DFT results

r2SCAN gives orthorhombic KLaO7Ta2 (Amm2, no. 38) a density ρ of 6.46 g/cm3, a formation energy with respect to competing phases of 51 meV/atom and a cohesive energy of the solid of 6.89 eV/atom.